Simulation summary

When monoclinic MoSeTe (C2/m) is calculated with rev-vdW-DF2, the formation energy is -0.44 eV per atom.
We ran rVV10 on InGaMgO4 (R3m) (remark: doubtful: it includes the strain energy of another functional's geometry) and found that its formation energy is -2.17 eV per atom.
We ran DFT (LDA) on orthorhombic KMg$_{3}$CdP$_{3}$ (Pmm2) (remark: doubtful: it includes the strain energy of another functional's geometry) and found that its formation energy is -0.54 eV per atom.
We ran r²SCAN+rVV10 on Cr7Ge (Pm-3) and found that its formation energy is 0.25 eV per atom.
We ran MACE-MPA-0 (machine-learned potential) on rhombohedral Sr$_{2}$IrGe (R3m) and found that its formation energy is -0.49 eV per atom.
When orthorhombic Zn$_{2}$HgSSe$_{2}$ (Cmc2$_{1}$) is calculated with DFT-PBEsol, the formation energy is -0.52 eV per atom.
When trigonal TiZr$_{6}$Bi (P3) is calculated with r²SCAN+D3(BJ)-ATM, the formation energy is -0.14 eV per atom.
When Sr3ScPt4 (P4/mmm) is calculated with DFT-r2SCAN, the formation energy is -0.91 eV per atom.
When PrVO3 (Pm-3m) is calculated with DFT-PBEsol, the formation energy is -2.96 eV per atom.
When monoclinic BaPd$_{2}$Te$_{4}$ (P2$_{1}$/m) is calculated with DFT-PBEsol, the formation energy is -0.68 eV per atom.
We ran BEEF-vdW on rhombohedral Y$_{3}$Ru$_{4}$Sb (R$\bar{3}$m) and found that its formation energy is -0.37 eV per atom.
We ran DFT (LDA) on rhombohedral Sc$_{4}$IrCu$_{2}$Zn (R$\bar{3}$m) (remark: doubtful: it includes the strain energy of another functional's geometry) and found that its formation energy is -0.49 eV per atom.
We ran DFT-HSE06 on trigonal K$_{2}$PbMnV$_{2}$O$_{8}$ (P$\bar{3}$m1) and found that its formation energy is -2.20 eV per atom.
When tetragonal W$_{2}$RuPt (P4/mmm) is calculated with DFT (LDA), the formation energy is -0.19 eV per atom.
We ran DFT-r2SCAN on orthorhombic AgAu$_{4}$InSn$_{2}$ (Pmm2) (remark: doubtful: it relaxed to a cell whose proportions differ from the given one's by over 8%) and found that its formation energy is -0.01 eV per atom.
When orthorhombic Nb$_{3}$Ru$_{5}$Ir$_{4}$ (Pmmm) is calculated with MACE-MPA-0 (machine-learned potential), the formation energy is -0.37 eV per atom.